[PBEsol] TiO2:Ga (α-PbO2 structure, 2 Ga_Ti and 1 V_O in the 16-f.u. cell), minimum-energy configuration among those examined, at zero applied stress (remark: the same calculation in r2SCAN+rVV10 missed its lab check; these methods wrongly put other TiO2 phases below rutile; the α-PbO2-type cell's phonons weren't tested): ΔE_tot w.r.t. the rutile-type phase = 12.7 meV per formula unit
[transition-state theory on rev-vdW-DF2//r2SCAN+rVV10] otherwise hydrogen-covered silicon (001)-(2×1) surface, reaction SiH3Cl(g) → SiH3* + Cl* (dissociative adsorption) at neighbouring atoms of two dimers in one row (bare Si and bare Si), 2.36 nm² surface cell (remark: r2SCAN+rVV10 missed its lab check on barriers): common logarithm of the barrier-crossing frequency per free site, in s⁻¹, from the gas at 1 Torr and 400 °C = 3.5, common logarithm of the barrier-crossing frequency per free site, in s⁻¹, from the gas at 1 Torr and 600 °C = 3.2, common logarithm of the barrier-crossing frequency per free site, in s⁻¹, from the gas at 1 Torr and 800 °C = 3.1, common logarithm of the barrier-crossing frequency per free site, in s⁻¹, from the gas at 1 Torr and 1000 °C = 3.0, log10 of the rate constant in s⁻¹ from the adsorbed state at 400 °C = 11.4, log10 of the rate constant in s⁻¹ from the adsorbed state at 600 °C = 11.4
[transition-state theory on rev-vdW-DF2//r2SCAN+rVV10] clean (100) surface of TiN, reaction Ru(C6H6)(chd) → Ru(chd)* + C6H6* (Ru(C6H6)(chd) = (benzene)(1,3-cyclohexadiene)ruthenium) at a full inhibitor layer of butanethiol (bound by BuSH → C4H9S* + ½ H2; 5.6 per nm²), cell footprint 1.78 nm², gas pressure set to 10 Pa (remark: not checked against measurements; from a constrained structure, not a true saddle; its electronic state is in doubt; the inhibitors move aside, over an unknown barrier; the reference layer relaxed to a lower form; with estimated vibrations): log10 k_fwd (k_fwd in s⁻¹, adsorbed reactant) at 250 °C = -50.2
[rev-vdW-DF2] 2,4-dimethyl-1,3-pentadiene adsorbed on bare Cu(111), coverage 1.14 per nm², intact (remark: the same calculation in r2SCAN+rVV10 missed its lab check): adsorption energy E_ads (negative = exothermic) = -0.84 eV